Simulation summary

When Ga3CuEu (space group I4mm, #107) is calculated with DFT-r2SCAN, the Eu 5d partial density of states at the Fermi level per eV per Eu atom is 0.50, the Eu 4f partial density of states at the Fermi level per eV per Eu atom is 0.98, the Cu 3d partial density of states at the Fermi level per eV per Cu atom is 0.10, the Ga 4s partial density of states at the Fermi level per eV per Ga atom is 0.047 and the Ga 4p partial density of states at the Fermi level per eV per Ga atom is 0.27.
We ran DFT-r2SCAN on Co2SrB2 (space group I4/mmm, #139) and found that its Sr 4d partial density of states at the Fermi level per eV per Sr atom is 0.19, its Co 3d partial density of states at the Fermi level per eV per Co atom is 0.29 and its B 2p partial density of states at the Fermi level per eV per B atom is 0.13.
We ran DFT-r2SCAN on Ta6MnSn2 (space group P-62m) and found that its Ta 5d partial density of states at the Fermi level per eV per Ta atom is 0.66, its Mn 3d partial density of states at the Fermi level per eV per Mn atom is 0.70, its Sn 5s partial density of states at the Fermi level per eV per Sn atom is 0.009 and its Sn 5p partial density of states at the Fermi level per eV per Sn atom is 0.084.
We ran DFT-r2SCAN on TiMnCo2Rh2Al2 (space group P-4m2) and found that its Ti 3d partial density of states at the Fermi level per eV per Ti atom is 0.20, its Mn 3d partial density of states at the Fermi level per eV per Mn atom is 0.12, its Co 3d partial density of states at the Fermi level per eV per Co atom is 0.17, its Rh 4d partial density of states at the Fermi level per eV per Rh atom is 0.14 and its Al 3p partial density of states at the Fermi level per eV per Al atom is 0.14.
When Sn3Pt2Ba3 (space group Cmcm, #63) is calculated with DFT-r2SCAN, the Ba 5d partial density of states at the Fermi level per eV per Ba atom is 0.45, the Pt 5d partial density of states at the Fermi level per eV per Pt atom is 0.27, the Sn 5s partial density of states at the Fermi level per eV per Sn atom is 0.021 and the Sn 5p partial density of states at the Fermi level per eV per Sn atom is 0.56.
When Ba3In6Sn5 (space group Pmmn) is calculated with DFT-r2SCAN, the Ba 5d partial density of states at the Fermi level per eV per Ba atom is 0.28, the In 5s partial density of states at the Fermi level per eV per In atom is 0.11, the In 5p partial density of states at the Fermi level per eV per In atom is 0.21, the Sn 5s partial density of states at the Fermi level per eV per Sn atom is 0.057 and the Sn 5p partial density of states at the Fermi level per eV per Sn atom is 0.22.
When Ir2Rh3La2B4 (space group Fmmm, #69) is calculated with DFT-r2SCAN, the La 5d partial density of states at the Fermi level per eV per La atom is 0.60, the La 4f partial density of states at the Fermi level per eV per La atom is 0.098, the Rh 4d partial density of states at the Fermi level per eV per Rh atom is 0.37, the Ir 5d partial density of states at the Fermi level per eV per Ir atom is 0.17 and the B 2p partial density of states at the Fermi level per eV per B atom is 0.16.
We ran DFT-r2SCAN on Pt8ZnB2 (space group C2/m) and found that its Pt 5d partial density of states at the Fermi level per eV per Pt atom is 0.43, its Zn 3d partial density of states at the Fermi level per eV per Zn atom is 0.011 and its B 2p partial density of states at the Fermi level per eV per B atom is 0.16.